[r2SCAN] low-density a-InGaZnO4 model with ρ = 4.75 g·cm⁻³, In atom (bonded to 5 O; 2.86 Å from the defect) at an O vacancy (charge +2; the missing O was bonded to 1 In, 1 Ga and 2 Zn; nearest metals Zn at 2.0 Å, Ga at 2.1 Å, Zn at 2.1 Å, In at 2.9 Å and Zn at 3.1 Å) (remark: such values missed their lab check, which had only other elements; a learned potential made the glass): C_Q (e²qQ/h) of ¹¹⁵In = -302 MHz, quadrupolar asymmetry = 0.55
[LAK on r²SCAN geometries] amorphous InGaZnO_x (In/Ga/Zn molar ratio 4/1/1), In atom (bonded to 6 O at 2.08 to 2.44 Å), defect-free, quenched sample 4 (remark: such values missed their lab check, which had only other elements; a learned potential made the glass; the sign means little, as η is near 1): C_Q (e²qQ/h) of ¹¹⁵In = 186 MHz
[LAK on r²SCAN geometries] amorphous InGaZnO_x (In/Ga/Zn molar ratio 2/1/2), In atom (bonded to 5 O; 3.33 Å from the defect) at an O vacancy holding one H (charge -1; as H on metal; the missing O was bonded to 2 Ga and 1 Zn; nearest metals Zn at 1.7 Å, Ga at 1.8 Å, Ga at 2.6 Å, Zn at 2.9 Å and In at 3.2 Å) (remark: such values missed their lab check, which had only other elements; a learned potential made the glass; it may ionize in a larger cell; metals trap two of the electrons, and in HSE06 such forms are almost never as stable as charge +1; includes a lasting rearrangement of the glass): C_Q (e²qQ/h) of ¹¹⁵In = -196 MHz
[HSE06 on r²SCAN geometries] In-Ga-O in the amorphous phase (In:Ga at. ratio 3:1), In atom (with a share of the trapped electrons; neighbours O at 2.11, 2.15, 2.16, 2.25 and 2.35 Å; nearest metal In at 2.72 Å; 3.14 Å from the defect) at interstitial H (charge -1; as a hydroxyl; nearest metals In at 2.6 Å, In at 2.6 Å, In at 2.6 Å, In at 2.8 Å and In at 3.1 Å) (remark: such values missed their lab check, which had only other elements; a learned potential made the glass; it may ionize in a larger cell; metals trap two of the electrons, and in HSE06 such forms are almost never as stable as charge +1; includes a lasting rearrangement of the glass): C_Q (e²qQ/h) of ¹¹⁵In = -192 MHz, quadrupolar asymmetry = 0.30
[HSE06 on r²SCAN geometries] In2O3 in the amorphous state, In atom (bonded to 5 O; 3.78 Å from the defect) at an O vacancy holding two H (charge 0; as two H on metals; the missing O was bonded to 4 In; nearest metals In at 1.8 Å, In at 2.4 Å, In at 2.5 Å, In at 3.1 Å and In at 3.7 Å) (remark: such values missed their lab check, which had only other elements; a learned potential made the glass; the sign means little, as η is near 1): C_Q (e²qQ/h) of ¹¹⁵In = -133 MHz
[LAK on r²SCAN geometries] amorphous InGaZnO_x (In/Ga/Zn molar ratio 2/1/1), In atom (neighbours O at 2.07, 2.10, 2.15, 2.19 and 2.40 Å; nearest metal Zn at 3.31 Å; 3.0 Å from the defect) at interstitial H (charge +1; as a hydroxyl; nearest metals Zn at 2.3 Å, Zn at 2.3 Å, In at 2.6 Å, Ga at 2.8 Å and In at 3.0 Å) (remark: such values missed their lab check, which had only other elements; a learned potential made the glass): C_Q (e²qQ/h) of ¹¹⁵In = 360 MHz, quadrupolar asymmetry = 0.85
[r²SCAN with semicore states] amorphous InGaZnO_x (In/Ga/Zn molar ratio 3/1/2), In atom (bonded to 6 O at 2.08 to 2.29 Å), defect-free, quenched sample 4 (remark: such values missed their lab check, which had only other elements; a learned potential made the glass): C_Q (e²qQ/h) of ¹¹⁵In = 199 MHz
[LAK on r²SCAN geometries] amorphous In-Zn oxide (In:Zn = 1:2), In atom (bonded to 6 O at 2.12 to 2.23 Å), defect-free, quenched sample 2 (remark: such values missed their lab check, which had only other elements; a learned potential made the glass; the sign means little, as η is near 1): C_Q (e²qQ/h) of ¹¹⁵In = 118 MHz